DFT results

* Ge–Y pair (neutral atoms, isolated), state: lowest found, ratio: interaction energy / unscreened nuclear repulsion energy: scalar-relativistic r2SCAN (remark: not checked against measurements) screening function Φ(R = 2.2 Å) -0.000182
* an isolated pair of neutral Zn and Pd atoms, lowest electronic state found, the interaction energy over the bare nuclei's repulsion: scalar-relativistic r2SCAN (remark: not checked against measurements) screening function Φ(R = 0.7 Å) 0.0217, screening function Φ(R = 0.8 Å) 0.0149, screening function Φ(R = 0.9 Å) 0.0104, screening function Φ(R = 1 Å) 0.00733, screening function Φ(R = 1.1 Å) 0.00512, screening function Φ(R = 1.2 Å) 0.00352